Simulation summary

We ran Meep, on r²SCAN on orthorhombic AgPtTh (No. 63) and found that its WGP ER (λ = 248 nm) is 27.9 dB and its WGP transmittance at 248 nm is 45 %.
When tetragonal copper bismuthate (Bi2CuO4) (No. 130) is calculated with Meep, on r²SCAN+U with the gap of HSE06, the WGP ER (λ = 248 nm) is 10.1 dB and the WGP transmittance at 248 nm is 65 %.
When triclinic Mn3Nd2S12Sb4 (No. 2) is calculated with Meep, on r²SCAN with the gap of HSE06, the WGP ER (λ = 248 nm) is 40.6 dB and the WGP transmittance at 248 nm is 40 %.
We ran Meep, on r²SCAN with the gap of HSE06 on rhombohedral MnO24P6Zr4 (No. 148) and found that its WGP ER (λ = 248 nm) is 0.0 dB and its WGP transmittance at 248 nm is 99 %.
We ran Meep, on r²SCAN+D4 on 1T-TiSe2 (P-3m1) and found that its WGP ER (λ = 248 nm) is 25.6 dB and its WGP transmittance at 248 nm is 46 %.
We ran Meep, on r²SCAN+rVV10 on hexagonal FeSb2Y6 (No. 189) and found that its WGP ER (λ = 248 nm) is 25.2 dB and its WGP transmittance at 248 nm is 46 %.
We ran Meep, on r²SCAN on Ba2HfIrO6 (Fm-3m) and found that its WGP ER (λ = 248 nm) is 18.0 dB and its WGP transmittance at 248 nm is 54 %.
When rhombohedral O12ReSc6 (No. 148) is calculated with Meep, on r²SCAN with the gap of HSE06, the WGP ER (λ = 248 nm) is 18.1 dB and the WGP transmittance at 248 nm is 54 %.
We ran Meep, on r²SCAN on Sc2SnO (Pnma) and found that its WGP ER (λ = 248 nm) is 23.2 dB and its WGP transmittance at 248 nm is 44 %.
We ran Meep, on r²SCAN with the gap of HSE06 on tetragonal strontium molybdate(VI) and found that its WGP ER (λ = 248 nm) is 0.2 dB and its WGP transmittance at 248 nm is 100 %.